Computed values

## ordered In₀.₅Ga₀.₅S₀.₅Se₀.₅, 2D slab, two layers, turned 180°, S over Se
PBE+D3(BJ) results
interlayer binding energy E_b of the two sheets: 0.189 J/m^2

## Bi₂AlRuO₆ (space group No. 146), 1 + 1 superlattice
MACE-MPA-0 (machine-learned potential) results
Hill shear modulus: 40.15 GPa
Hill-averaged Young's modulus: 107.0 GPa
highest zone-center phonon frequency of the computed cell: 575.2 1/cm
polycrystalline Poisson's ratio ν (Hill average): 0.333
longitudinal sound velocity v_l (polycrystalline): 4.286 km s⁻¹
transverse wave speed c_T in a polycrystalline solid: 2.146 km s⁻¹

## CoPdNi₂Ge₂Si₂ (space group No. 6), 1 + 1 superlattice
DFT-PBEsol results
enthalpy of formation: -0.49 eV/atom

## Li2AgSb (space group F-43m)
PET-OMat-S (machine-learned potential) results
enthalpy of formation: -0.46 eV/atom

## WAlN₂ (space group No. 156)
DFT-PBEsol results
electronic DOS in a window of about ±0.4 eV centered on the Fermi energy: 0.554 states/eV per atom

## Li₂Mg₂BiAs (space group No. 99), 1 + 1 superlattice
PET-OMat-S (machine-learned potential) results
enthalpy of formation: -0.49 eV/atom

## ordered NaTa₀.₅Nb₀.₅O₃ (space group No. 25), 2 + 2 superlattice
DFT (r2SCAN) results
remark: doubtful
hole effective mass (harmonic mean over directions): 1.627 m0

## TiAlW₄ (space group No. 65), 1 + 1 superlattice
DFT-PBEsol results
electronic DOS in a window of about ±0.4 eV centered on the Fermi energy: 0.674 states/eV per atom

## ordered Si₀.₅Ge₀.₅C₃ (space group No. 115), 1 + 1 superlattice
DFT-PBE results
static dielectric constant ε_0: 9.0

## Nb₂AlC MAX phase (space group No. 194)
AM05 results
electronic DOS in a window of about ±0.4 eV centered on the Fermi energy: 0.381 states/eV per atom

## MnNiAs (space group No. 25)
PET-OMat-S (machine-learned potential) results
volume: 13.3 Å³/atom

## ordered Cd₀.₅Zn₀.₅Se₀.₅Te₀.₂₅S₀.₂₅ (space group No. 156), 2 + 2 superlattice
DFT-PBEsol results
volume: 25.7 Å³/atom